According to r2SCAN+D3(BJ), monoclinic HfTiZr2S6Se2 (Cm) has a harmonic average of the effective mass of holes over crystal directions of 0.686 mₑ and a maximum zone-centre phonon frequency ω_max of the modelled cell of 335.2 1/cm.
At the r2SCAN meta-GGA level, HfSnS4 (I-4) shows a harmonic average of the effective mass of holes over crystal directions of 1.222 mₑ.
At the DFT-LDA level, cubic CaHg3F8 (Pm-3m) (remark: doubtful) shows a harmonic average of the effective mass of holes over crystal directions of 2.412 mₑ.
According to r2SCAN meta-GGA, Ba3SiS4O (R3m) (remark: doubtful) has a harmonic average of the effective mass of holes over crystal directions of 2.400 mₑ.
At the TASK level, RbRhSe2 (R3m) shows a harmonic average of the effective mass of holes over crystal directions of 1.226 mₑ.
According to r2SCAN meta-GGA, tetragonal Sc2GaAl2N5 (I-4m2) has a harmonic average of the effective mass of holes over crystal directions of 1.286 mₑ.
According to GGA-PBEsol, orthorhombic Zn2AlNO2 (Cmc2_1) has a harmonic average of the effective mass of holes over crystal directions of 0.976 mₑ, a Hill-averaged shear modulus G_H of 61.66 GPa, a Young's modulus (Voigt–Reuss–Hill average) of 163.7 GPa, a ν (Hill average) of 0.327 and a longitudinal sound velocity v_l (polycrystalline) of 6.927 km/s.
At the DFT-LDA level, K2LiAs (R3m) shows a harmonic average of the effective mass of holes over crystal directions of 0.359 mₑ.
At the rVV10 level, TiSHI (R3m) shows a harmonic average of the effective mass of holes over crystal directions of 2.177 mₑ, a Hill-averaged shear modulus G_H of 23.66 GPa, a Young's modulus (Voigt–Reuss–Hill average) of 60.82 GPa, a C11 of 143.2 GPa and a C12 of 46.64 GPa.
According to MVS, monoclinic Cd2TiO4 (C2/m) (remark: doubtful) has a harmonic average of the effective mass of holes over crystal directions of 2.302 mₑ.
At the r2SCAN meta-GGA level, orthorhombic CdZn4S3Te2 (Imm2) shows a harmonic average of the effective mass of holes over crystal directions of 0.538 mₑ.
At the r2SCAN meta-GGA level, monoclinic YInF4 (C2/c) shows a harmonic average of the effective mass of holes over crystal directions of 1.208 mₑ.
According to vdW-DF3-opt1, orthorhombic SnGeSTe (Pmn2_1) has a harmonic average of the effective mass of holes over crystal directions of 0.234 mₑ.
At the WC level, HgAs2S4 (C2/m) shows a harmonic average of the effective mass of holes over crystal directions of 0.889 mₑ.
At the mTASK level, MgAs2 (I4122) shows a harmonic average of the effective mass of holes over crystal directions of 0.465 mₑ.
According to DFT-LDA, monoclinic Ra2YBiO6 (C2/m) (remark: doubtful) has a harmonic average of the effective mass of holes over crystal directions of 3.061 mₑ.
According to r2SCAN meta-GGA, orthorhombic ordered Mg0.8Zn0.2O (Immm) (remark: doubtful) has a harmonic average of the effective mass of holes over crystal directions of 2.094 mₑ.
According to optB88-vdW+U, monoclinic MgZnCdSe2Te (Cm) has a harmonic average of the effective mass of holes over crystal directions of 0.340 mₑ.
According to WC, monoclinic Cs2TlInO4 (P2/m) (remark: doubtful) has a harmonic average of the effective mass of holes over crystal directions of 1.105 mₑ.
At the r2SCAN meta-GGA level, BaGeF6 (R-3) shows a harmonic average of the effective mass of holes over crystal directions of 4.187 mₑ, a C11 of 37.21 GPa, a C12 of 13.66 GPa, a C13 of 8.39 GPa and a C33 of 43.72 GPa.
At the r2SCAN meta-GGA level, monoclinic SrCoS2O8 (C2/m) (remark: doubtful) shows a harmonic average of the effective mass of holes over crystal directions of 8.503 mₑ.
According to r2SCAN+rVV10, Na5InO4 (P2/m) (remark: doubtful) has a harmonic average of the effective mass of holes over crystal directions of 3.529 mₑ.
At the TASK level, tetragonal LiAgSO4 (I-4) (remark: doubtful) shows a harmonic average of the effective mass of holes over crystal directions of 7.101 mₑ.
According to SOGGA, Na5PS (P4/mmm) (remark: doubtful) has a harmonic average of the effective mass of holes over crystal directions of 0.685 mₑ.
According to r2SCAN meta-GGA, triclinic MgCdHg3O5 (P1) (remark: doubtful: two programs disagree under PBEsol) has a harmonic average of the effective mass of holes over crystal directions of 2.100 mₑ.
At the TASK level, hexagonal SrBaNI (P-6m2) (remark: doubtful) shows a harmonic average of the effective mass of holes over crystal directions of 3.624 mₑ.
At the HSE06 hybrid DFT level, trigonal SrTiP2O8 (P-3) (remark: doubtful) shows a harmonic average of the effective mass of holes over crystal directions of 1.851 mₑ.
According to MS-B86bl, rhombohedral KMg2BO3Cl2 (R32) has a harmonic average of the effective mass of holes over crystal directions of 4.011 mₑ.
At the GGA-PBEsol level, orthorhombic ordered ZnS0.6Te0.4 (Imm2) shows a harmonic average of the effective mass of holes over crystal directions of 0.371 mₑ, a Hill-averaged shear modulus G_H of 29.75 GPa, a Young's modulus (Voigt–Reuss–Hill average) of 77.25 GPa, a ν (Hill average) of 0.298 and a longitudinal sound velocity v_l (polycrystalline) of 4.534 km/s.
At the GLLB-SC level, Ca2SnTe3 (P-3m1) shows a harmonic average of the effective mass of holes over crystal directions of 0.444 mₑ.
According to optB88-vdW, orthorhombic YHS2 (Pmn2_1) has a harmonic average of the effective mass of holes over crystal directions of 0.717 mₑ.
At the r2SCAN meta-GGA level, RbTaSI2Cl2 (C2) (remark: doubtful) shows a harmonic average of the effective mass of holes over crystal directions of 2.097 mₑ.